Simulation summary

compound  space group  case  method  remark  result
Ga2 In1 O6 Sc1  R3, #146  +1.5% biaxial strain in (0001), no Poisson relaxation  DFT (r2SCAN)  -  calculated lowest direct band-gap energy E_dir 3.299 eV
ordered Mg0.5Cd0.25Zn0.25Se  Pm, #6  uniaxially strained by +1% along [100]  DFT-PBE  without LO-TO splitting  highest-frequency Γ mode without LO–TO splitting 278 1/cm